Calculated properties

Calculations on Li2ZnMo2O5 (space group Cm, monoclinic) with r2SCAN+U yield a maximum on-site magnetic moment of 1.73 μB, a saturation magnetisation μ_0M_s of 0.00 T and an E(lowest non-FM order) − E(FM) of -181 meV per magnetic atom.
With r2SCAN+U, we obtain for KCr3O8 (space group P-3m1, trigonal) a maximum on-site magnetic moment of 2.28 μB, a saturation magnetisation μ_0M_s of 0.00 T and an E(lowest non-FM order) − E(FM) of -10.8 meV per magnetic atom.
Calculations on FeF2 (space group P31m) with GGA-PBE yield a maximum on-site magnetic moment of 3.40 μB, a saturation magnetisation μ_0M_s of 0.00 T and an E(lowest non-FM order) − E(FM) of -9.9 meV per magnetic atom. Measurements on FeF2 (P42/mnm) find an ordered moment of 4 μB (for Fe, 23 K). Measurements on FeF2 (amorphous) find a saturation moment per atom of 1.3 μB (film, approximate; saturated at high field, below 21 K, magnetization).
With r2SCAN+rVV10, we obtain for MnPdAs (space group P-62m, hexagonal) a maximum on-site magnetic moment of 4.09 μB, a saturation magnetisation μ_0M_s of 0.99 T, a magnitude of the spin polarisation of the Fermi-level density of states of 71 % and an E(lowest non-FM order) − E(FM) of 13 meV per magnetic atom.